Calculated properties

With HSE06, we obtain for K2BaCdBiSb in I212121 a theoretical band gap of 0.62 eV.
With MACE-MPA-0 (machine-learned potential), we obtain for GeO7SiSnTi in P1, #1 a bulk modulus B_0 of 100 GPa.
Calculations on InK3O6Tl2 in C2/m, #12 with PBEsol yield a formation enthalpy of -1.28 eV per atom.
Calculations on YGa2 in Cmcm with PBEsol yield a ρ_calc of 6.138 g/cc, an avg. NN distance r_NN of 2.874 Å, a lattice parameter a of 4.535 Å, a lattice parameter b of 14.20 Å, a cell length c of 3.837 Å and a ⟨d⟩ from the Y site to its 12 NNs of 3.112 Å.
With r2SCAN+D3(BJ), we obtain for trigonal elemental selenium in P3121, #152 (+3% biaxial strain in the (0001) plane) a lattice parameter a of 4.446 Å, a cell length c of 4.962 Å, a ρ_calc of 4.632 g/cc, an avg. NN distance r_NN of 2.375 Å, a shortest bond length from Se to its first coordination sphere of 2.375 Å and a maximum first-shell Se–neighbour separation r_max of 2.375 Å. Experimentally, unstrained Se (grey, P3121) has a density of 4810 kg/m³. Experimentally, unstrained Se (hexagonal A8, P3121) has a = 4.366, c = 4.954 Å.
Calculations on BaGaNiZn in R3m, #160 with PBEsol yield a direction-averaged ρλ of 15.98 10⁻¹⁶ Ω m², a ρ_0λ within the basal plane of 12.40 10⁻¹⁶ Ω m², a ρλ along the c-axis of 37.72 10⁻¹⁶ Ω m² and a VRH Poisson's ratio of 0.369.
With N12, we obtain for YScN2 in Pmmn (+0.75% biaxial strain in the (001) plane) an elastic strain energy of 1.634 meV/atom and a mean biaxial stress (tension positive) of 3.028 GPa.
With r²SCAN, we obtain for Sr5CaO6 in C2/m a lowest zone-center optical phonon frequency (negative if imaginary) of 112.7 cm-1, a mean electronic dielectric constant ε_∞ of 3.524 and a n_avg (long-wavelength limit, mean over directions) of 1.877.
Calculations on CSi6Sn in P-42m, #111 (+2.4% biaxial strain in the (001) plane, other dimensions held) with GFN1-xTB (tight binding) yield an elastic strain energy of 15.20 meV/atom and a mean biaxial stress (tension positive) of 4.877 GPa.
With LDA, we obtain for C38-type manganese aluminum germanide (+1% biaxial strain in the (110) plane) a magnetic moment per atom of 0.67 Bohr magnetons per atom. Experimentally, unstrained MnAlGe (Cu2Sb type, P4/nmm) has a saturation moment per atom of 0.567 μB (spontaneous moment).
With optB88-vdW, we obtain for ordered Sr0.5Ca0.5RuSi0.5Ge0.5 in P4mm, #99 a density of states within about 0.4 eV of the Fermi energy of 0.437 states/eV per atom.
Calculations on zinc-blende GaN in F-43m (+1.2% biaxial strain in the (110) plane) with HSE12s yield a theoretical band gap of 3.01 eV. In the lab, unstrained GaN (cubic, F-43m) shows a band gap of 3.3 eV.